RuZr5N5 (space group C2/m) by r2SCAN -> distance from ruthenium to the closest atom in its first coordination shell 2.264 angstrom, d_max from Ru to its first coordination shell 2.308 angstrom
RuTa2 (space group #12) by r2SCAN -> distance from ruthenium to the closest atom in its first coordination shell 2.678 angstrom, d_max from Ru to its first coordination shell 3.287 angstrom